Calculated properties

Compound & Method & Remark & Thermodynamic energy threshold E_thr at 0 K [eV] \\
\hline
gas-phase dissociative ionization e⁻ + SnMeBr3 → SnBr3 + CH3⁺ + 2 e⁻ & r2SCAN-D4//ωB97X-D3(BJ) & not checked against measurements & 12.62 \\